Q: What does rev-vdW-DF2 give for the band of the O-H stretch of weakly hydrogen-bonded OH bonded to Si (3 modes per cell) at the reacting site before the step La-O-H* + HfCl4 → La-O-HfCl3* + HCl (earlier: LaCp3 binds at O-H and loses Cp as CpH, then H2O replaces the grafted group's Cp with OH, releasing CpH (twice)) on Q³ α-cristobalite SiO2(101) surface (4.9 SiOH nm⁻²) (1.6 nm² surface cell) (remark: such values missed their lab check in r2SCAN+rVV10; other bonds also changed, which the equation doesn't show)?
A: The intensity-weighted ⟨ν̃_harm⟩ is 3626 cm-1.